Computed values

| formula | symmetry | case | method | remark | volume [Å³ per atom] |
|---|---|---|---|---|---|
| Zn6HfO8 | Fm-3m | - | optPBE-vdW | - | 11 |
| AsIn<sub>2</sub>N | #115 | -0.8% equibiaxial strain in (001) | PET-OMAD-S (machine-learned potential) | - | 21 |
| C<sub>3</sub>CaMg | #31 | - | DFT (PBEsol) | - | 14 |
| AuIn<sub>2</sub>LaSi | #44 | - | MACE-MPA-0 (machine-learned potential) | doubtful: it relaxed to a cell whose proportions differ from the given one's by over 8% | 24 |
| Ge<sub>4</sub>NiPd<sub>2</sub> | #166 | - | DFT (PBEsol) | - | 16 |
| ordered Mg<sub>0.75</sub>Zn<sub>0.25</sub>O | #187 | at 3 GPa | DFT-LDA | - | 11 |
| BeMnO<sub>4</sub>Zn<sub>2</sub> | #121 | - | hybrid DFT (HSE06) | - | 11 |
| HfSn<sub>2</sub>Ta<sub>5</sub> | #115 | - | mBEEF | - | 18 |